{"formula": "diamond-cubic Ge", "case": "interstitial titanium (Tiᵢ), at the measured lattice, charge +2, spin 1, about C3v symmetry, nucleus: Ge with 4 Ge at 2.44 to 2.57 Å and 1 Ti at 2.58 Å, 2.58 Å from the atom with the most spin, mean of 3 alike", "xc": "DD-PBE0 on HSE06 geometries", "remark": "the isotropic part lacks core polarization", "a_iso(⁷³Ge) [MHz]": 3.55, "uniaxial part (A∥ − A_iso)/2 of the Ge-73 hyperfine tensor [MHz]": 0.22}
{"formula": "rutile GeO₂", "case": "cadmium-on-germanium substitution (CdGe), charge 0, spin 1, about D2h symmetry, nucleus: Ge with 6 O at 1.84 to 1.91 Å, 3.48 Å from the atom with the most spin, mean of 4 alike", "xc": "DD-PBE0 on HSE06 geometries", "remark": "the isotropic part lacks core polarization", "a_iso(⁷³Ge) [MHz]": 3.28, "uniaxial part (A∥ − A_iso)/2 of the Ge-73 hyperfine tensor [MHz]": -0.16}